Calculated properties

formula, symmetry, system, theory, remark, result
zirconium titanium nitride ZrTi7N4, Amm2, "(010) face, 10.5-Å-thick slab", revPBE, -, density of states within about 0.2 eV of the Fermi energy 0.826 states/eV per atom
zirconium oxide ZrO2, Pca2_1, "(100) face, 7.9-Å-thick slab", GGA-PBEsol, doubtful: a label or description may not fit the structure that was computed, mean NN distance 2.018 Å; vertical distance between the film's topmost and bottommost nuclei 7.158 Å; minimum interatomic distance 2.012 Å
indium gallium telluride In3GaTe4, I-42m, -, HSE, -, calculated VBM–CBM gap 0.00 eV
Mg5S3Te2(100) surface, I-4m2, 8.6-Å-thick slab, GGA-PBE, -, mean NN distance 2.518 Å; vertical distance between the film's topmost and bottommost nuclei 7.460 Å; minimum interatomic distance 2.411 Å